Computed values

1. wurtzite AlN, C atom occupying an Al lattice site, net charge -1, off-centre C in the optimised geometry: PBEsol distance r(C–N) to the nearest N (counting atoms neighbouring C or its initial position) 1.55 Å, C–N stretching force constant for the nearest N among the neighbors of C and of its initial site 5.8 eV/Å², carbon–nitrogen separation (2nd–3rd closest N atoms neighbouring C or its initial position) 1.58 Å, C–N bond-stretching force constant k (2nd–3rd closest N among the neighbours of C and of its original site) 5.0 eV/Å², length of each of the 2 shortest C–Al contacts, counting neighbors of C and of its unrelaxed position 2.24 Å, longitudinal force constant between C and each of the 2 nearest Al atoms neighboring it or its starting site 3.1 eV/Å²
2. c-BN, C atom occupying a B lattice site, net charge -1, off-centre C in the optimised geometry: r²SCAN distance r(C–N) to the nearest N (counting atoms neighbouring C or its initial position) 1.48 Å, C–N stretching force constant for the nearest N among the neighbors of C and of its initial site 16.8 eV/Å², carbon–nitrogen separation (2nd–3rd closest N atoms neighbouring C or its initial position) 1.49 Å, C–N bond-stretching force constant k (2nd–3rd closest N among the neighbours of C and of its original site) 14.0 eV/Å², distance r(C–B) to the nearest B (counting atoms neighbouring C or its initial position) 1.61 Å, C–B stretching force constant for the nearest B among the neighbors of C and of its initial site 11.4 eV/Å²
3. β-N$_{4}$Si$_{3}$, C atom occupying a Si lattice site, charge state q = 0: r²SCAN d$_{NN}$(C–N) 1.53 Å, radial force constant of the shortest C–N pair 3.5 eV/Å², separation of carbon from its 2nd nearest neighbouring nitrogen atom 1.54 Å, C–N stretching force constant for the 2nd nearest N atom 3.2 eV/Å², interatomic distance r(C–N) to the 3rd through 4th closest N atoms 1.54 Å, spring constant for stretching between carbon and the 3rd to 4th closest nitrogen atoms 2.5 eV/Å²